DFT results

Within RPBE-D3//r2SCAN+rVV10, ZnEt2 adsorbed on fluorinated wurtzite ZnO(0001), with 5.6 bridging F per nm² (0.92 intact molecules per nm²) (remark: not checked against measurements; the slab has an unscreened polarization field; a bond of the surface opens) is found to have an adsorbate binding energy E_b (more negative = stronger binding) of -1.30 eV.
CH3 adsorbed on Mo(110) precovered with 4.5 N(CH3)2 per nm² (1.12 nm² cell) was studied in RPBE//rev-vdW-DF2 (remark: the same calculation in rev-vdW-DF2 missed its lab check on clean surfaces; the layer rearranges into a higher form than its reference, and a lower one may exist), where its adsorption energy ΔE_ads (exothermic negative) equals -1.21 eV and its change in adsorbate binding energy from the clean surface (positive = weakened, negative = strengthened) equals 0.83 eV.
Within RPBE//rev-vdW-DF2, CH2CHNCH2 on the Al-terminated (10-11) surface of Ni2Al3 (remark: the same calculation in rev-vdW-DF2 missed its lab check) is found to have an adsorption energy ΔE_ads (exothermic negative) of -2.33 eV and a formation energy relative to CH4(g), NH3(g) and H2(g) of 2.99 eV.
SiH2Cl2 adsorbed on Ru/Si-terminated CsCl-type RuSi(110) precovered with 16.5 Ru per nm² (surface cell area 0.97 nm²) was studied in r2SCAN+rVV10//rev-vdW-DF2 (remark: the same calculation in rev-vdW-DF2 missed its lab check on clean surfaces; the program warned about an electronic state; an adsorbed state may be short-lived; it may split as it lands), where its adsorption energy ΔE_ads (exothermic negative) equals -1.17 eV.
Within RPBE//rev-vdW-DF2, additional Cl atom adsorbed on the Si-terminated (110) surface of Mo3Si carrying 8.9 preadsorbed Cl per nm² (surface cell area 1.35 nm²) (remark: the same calculation in rev-vdW-DF2 missed its lab check on clean surfaces; the layer rearranges into a higher form than its reference, and a lower one may exist) is found to have an adsorption energy ΔE_ads (exothermic negative) of -1.27 eV and a change in adsorbate binding energy from the clean surface (positive = weakened, negative = strengthened) of 1.60 eV.
SiMe4 adsorbed on hydroxylated monoclinic HfO2(001), with 7.6 bridging OH per nm² (0.95 intact molecules per nm²) was studied in RPBE-D3//r2SCAN+rVV10 (remark: not checked against measurements), where its adsorbate binding energy E_b (more negative = stronger binding) equals -0.57 eV.
Within optB88-vdW//rev-vdW-DF2, Rh(100) with adsorbed CHCOH (remark: the same calculation in rev-vdW-DF2 missed its lab check) is found to have an adsorption energy ΔE_ads (exothermic negative) of -3.88 eV and a formation energy relative to CH4(g), H2O(g) and H2(g) of 1.55 eV.
Within r2SCAN+rVV10//rev-vdW-DF2, SiH(CH3)3* on hfac-precovered Ir(111) (1.9 hfac/nm²) (1.61 nm² cell, hfac: hexafluoroacetylacetonate) (remark: the same calculation in rev-vdW-DF2 missed its lab check on clean surfaces) is found to have an adsorption energy ΔE_ads (exothermic negative) of -1.15 eV.
SiH4 adsorption on NiSi(111) terminated by both Ni and Si, bearing 1.9 preadsorbed ethylcyclopentadienyl ligands per nm² (surface cell area 1.54 nm²) was studied in RPBE//rev-vdW-DF2 (remark: the same calculation in rev-vdW-DF2 missed its lab check on clean surfaces; an adsorbed state may be short-lived), where its adsorption energy ΔE_ads (exothermic negative) equals 0.12 eV.
SiH3N(CH3)2 adsorption on CoSi(100) terminated by both Co and Si, bearing 1.9 preadsorbed ethylcyclopentadienyl ligands per nm² (surface cell area 1.56 nm²) was studied in r2SCAN+rVV10//rev-vdW-DF2 (remark: the same calculation in rev-vdW-DF2 missed its lab check on clean surfaces; an adsorbed state may be short-lived; it may split as it lands; the slab's lower magnetic state isn't used), where its adsorption energy ΔE_ads (exothermic negative) equals -1.68 eV.
Ru(PF3)5 adsorbed on Ru(0001) precovered with 5.0 O per nm² (1.59 nm² cell) was studied in rev-vdW-DF2 (remark: this method missed its lab check on clean surfaces), where its adsorption energy ΔE_ads (exothermic negative) equals -0.66 eV and its change in adsorbate binding energy from the clean surface (positive = weakened, negative = strengthened) equals -0.15 eV.
RuCp2 adsorbed on bare zinc-blende ZnS(110) (0.82 intact molecules per nm²) was studied in ωB97M-V//r2SCAN+rVV10 (remark: the same calculation in r2SCAN+rVV10 missed its lab check), where its adsorbate binding energy E_b (more negative = stronger binding) equals -0.75 eV.
SiH3Cl adsorbed on Si-terminated C54-TiSi2(111) precovered with 10.3 CH3 per nm² (1.36 nm² cell) was studied in RPBE//rev-vdW-DF2 (remark: the same calculation in rev-vdW-DF2 missed its lab check on clean surfaces; the surface itself rearranges; the layer rearranges into a lower form than its reference; the layer has a lower arrangement that the search missed; may include a further rebuilding of the surface), where its adsorption energy ΔE_ads (exothermic negative) equals 0.14 eV.
Within rev-vdW-DF2, HI adsorbed on I-precovered (6.9 nm⁻²) Si-terminated NiSi2(111) (surface cell area 1.15 nm²) (remark: this method missed its lab check on clean surfaces; an adsorbed state may be short-lived) is found to have an adsorption energy ΔE_ads (exothermic negative) of -0.32 eV.
Within rev-vdW-DF2//r2SCAN+rVV10, HBr adsorbate on fluorinated MgO(111), σ(bridging F) = 13.1 nm⁻² (1.09 intact molecules per nm²) (remark: not checked against measurements) is found to have an adsorbate binding energy E_b (more negative = stronger binding) of -0.12 eV.
Within r2SCAN+rVV10//rev-vdW-DF2, atomic F adsorbed on Si-terminated tetragonal WSi2(112) precovered with 9.6 F per nm² (surface cell area 1.24 nm²) (remark: the same calculation in rev-vdW-DF2 missed its lab check on clean surfaces; the surface itself rearranges; may include a further rebuilding of the surface) is found to have an adsorption energy ΔE_ads (exothermic negative) of -4.69 eV and a change in adsorbate binding energy from the clean surface (positive = weakened, negative = strengthened) of 0.91 eV.